DFT results

compound; symmetry; system; functional; remark; result
indium mercury selenide In₄HgSe₃; P2/c, monoclinic; -; PET-MAD-S 1.6 (machine-learned potential); -; lowest optical-branch frequency at the BZ center (negative for an imaginary mode) 35.69 cm-1
silicon monoselenide (SiSe); Fm-3m, cubic; -; DFT (r2SCAN); doubtful: it includes the strain energy of another functional's geometry; energy difference ΔE with respect to the Cmc21 phase 484.5 meV/atom
AsSb₂Se₄; R-3m, rhombohedral; -; hybrid DFT (HSE06); -; electronic density of states near the Fermi level (within about 0.2 eV) 0.335 states/eV per atom
trizinc dinitride (Zn₃N₂); R-3c, rhombohedral; -; PET-OMat-S (machine-learned potential); -; lowest optical-branch frequency at the BZ center (negative for an imaginary mode) 74.53 cm-1
titanium niobium vanadium nitride TiNbV₂N₄; P4/mmm, tetragonal; +1% isotropic strain within the (110) plane; DFT (r2SCAN); -; strain component in the direction normal to (110) -0.558 %
Mn3Sn; Pm-3n; -; DFT (LDA); not the ground state; net magnetic moment μ 2.7 μB/atom
tetragonal triuranium silicide; -; +1.6% isotropic strain within the (100) plane; DFT-PBEsol; -; "electronic density of states near the Fermi level (within about 0.2 eV) 2.205 states/eV per atom; strain energy E_s 9.615 meV/atom; average in-plane stress (σ_xx + σ_yy)/2 (tensile > 0) 4.953 GPa"
bismuth ruthenium oxide BiRuO₃; Pm-3m, cubic; -; WC; -; "electronic density of states near the Fermi level (within about 0.2 eV) 0.719 states/eV per atom; spin polarization near E_F -43.32 %; highest spin magnetic moment among all atomic sites 0.827 μ_B"
wurtz-stannite Cu₂MgS₄Si; -; (001) plane strained biaxially by +1%, remaining dimensions unchanged; DFT-PBEsol; -; "harmonic mean of the directional hole effective masses 0.746 m_e; strain energy E_s 1.911 meV/atom; average in-plane stress (σ_xx + σ_yy)/2 (tensile > 0) 1.799 GPa"
titanium tin platinum selenide TiSnPtSe₆; R3, rhombohedral; -; PBEsol+DMFT; -; "maximum dynamically screened moment of a d shell in the paramagnetic state 0.031 μ_B; largest equal-time local magnetic moment of any d shell 1.425 μ_B"
LiAgC2; P-6m2; -; hybrid DFT (HSE06); -; "theoretical minimum direct energy gap 3.439 eV; harmonic mean of the directional hole effective masses 1.247 m_e"
calcium magnesium tin phosphide CaMgSn₂P₄; I-4, tetragonal; -; DFT-PBEsol; -; conduction-band effective mass 0.16 m_e
Ca₃NP₂Sc; Immm, orthorhombic; -; DFT-PBEsol; -; theoretical minimum direct energy gap 0.513 eV
BrCl₆Cs₂Cu; I4/mmm, tetragonal; [001], [100] shear strain component = +4.5%; DFT-PBEsol; -; "strain energy E_s 0.876 meV/atom; shear stress τ 0.211 GPa"
VSn2PtS8; P-3m1; -; r2SCAN+rVV10; -; highest spin magnetic moment among all atomic sites 1.349 μ_B
potassium monoxide (K₂O); Pnma, orthorhombic; -; MACE-MPA-0 (machine-learned potential); -; bulk modulus B_0 25 GPa
Rb₃Se₃TaTe; Cmc2₁, orthorhombic; -; DFT (LDA); -; theoretical minimum direct energy gap 1.835 eV
Rh-Al compound Rh₇Al; Fm-3m, cubic; -1.5% isotropic strain within the (001) plane; TPSS; -; electronic density of states near the Fermi level (within about 0.2 eV) 0.969 states/eV per atom
Ni-Zn-Ga compound Ni₃Zn₃Ga₂; Pmmm, orthorhombic; -; DFT-PBEsol; -; bulk modulus B_0 148 GPa
hafnium zirconium tin sulfide Hf₂ZrSnS₈; P1, triclinic; pressure: 1.5 GPa; HSE06+D3(BJ); -; theoretical band gap E_g 1.3 eV
As₂BiSb₃Y₆; C2/m, monoclinic; -1% isotropic strain within the (001) plane; DFT-PBEsol; -; theoretical band gap E_g 0.0 eV
CdSSeZn; Pmm2, orthorhombic; -; SevenNet-l3i5 (machine-learned potential); -; V/N 25 Å³ per atom
Ag₂Ge₄O₉; Pca2₁, orthorhombic; -; DFT-PBEsol; doubtful; "average ε_∞ 4.607; polarization-averaged long-wavelength refractive index 2.146"
Ba₂Bi₂F₂IrRh; P-4m2, tetragonal; -; PET-MAD-S 1.6 (machine-learned potential); -; lowest optical-branch frequency at the BZ center (negative for an imaginary mode) 52.22 cm-1